MS-B86bl gives neutral antisite Cs on the K sublattice in CsKMg2Sb2 (#99) (24-atom cell, from the pure elements) (remark: doubtful: it includes the strain energy of another functional's geometry) a formation energy of 0.1 eV.